DFT results

potassium silver gold selenide K2AgAuSe2 (P-6m2)
functional: MACE-MPA-0 (machine-learned potential)
ΔEf: -0.7 eV per atom

gallium niobate (C2/m)
functional: LDA
remark: doubtful
mh* (harmonic average over directions): 2.485 mₑ

As2 Cu1 Mg2 O8 (P-1)
functional: r²SCAN
net magnetization: 0.1 μ_B/atom

intermetallic RhNiCu2Al4 (Imm2)
functional: PBEsol
ΔEf: -0.6 eV per atom

platinum(II,IV) oxide (Pm-3n), uniaxial [001] strain of -0.5%
functional: SevenNet-l3i5 (machine-learned potential)
E_strained − E_unstrained: 0.186 meV per atom
uniaxial stress (+ tensile, − compressive): -0.921 GPa

SrNiBr6 (R-3)
functional: PET-OMat-S (machine-learned potential)
shear modulus (VRH average): 6.09 GPa
Hill Young's modulus EH: 16.67 GPa
C11: 28.42 GPa
C12: 13.83 GPa
C13: 18.11 GPa
C33: 38.87 GPa

intermetallic Sc4TiCd5 (P4/mmm)
functional: HISS
theoretical VBM–CBM gap: 0.0 eV

intermetallic La4Ag2PbGa (R-3m)
functional: MACE-MPA-0 (machine-learned potential)
mean atomic volume: 29 A^3/atom

gallium aluminum arsenide GaAl5As6 (Pmm2)
functional: HSE06
theoretical minimum direct band gap: 2.107 eV

C7H5Br2NO2 (P-1), uniaxial [001] strain of -1%
functional: OFR2
theoretical minimum direct band gap: 2.786 eV

intermetallic Ni4CuAgIn6 (P2/m), +2.4% strain along [100], no Poisson relaxation
functional: r²SCAN
theoretical VBM–CBM gap: 0.0 eV

RhPt2Cu4Ni (I4/mmm), -1.5% biaxial strain in the (001) plane
functional: HSE06
near-Fermi-level density of states (DOS, window half-width ≈ 0.2 eV): 0.616 states/eV per atom
E_strained − E_unstrained: 3.123 meV per atom
mean in-plane stress σ∥ (positive = tensile): -2.647 GPa